Computed values

| crystal | symmetry | method | result |
|---|---|---|---|
| CuInSc₂ | No. 225 | r2SCAN | mean Bader charge (Sc) 1.46 e; mean Bader charge (Cu) -1.22 e; mean Bader charge (In) -1.70 e |
| Pd₃Ti₂Zn | No. 99 | r2SCAN | mean Bader charge (Ti) 1.51 e; mean Bader charge (Pd) -0.96 e; mean Bader charge (Zn) -0.14 e |
| PSeY | No. 62 | r2SCAN | mean Bader charge (Y) 1.88 e; mean Bader charge (P) -0.66 e; mean Bader charge (Se) -1.22 e |
| As₂HgO₆ | No. 162 | r2SCAN | mean Bader charge (Hg) 1.28 e; mean Bader charge (As) 2.87 e; mean Bader charge (O) -1.17 e |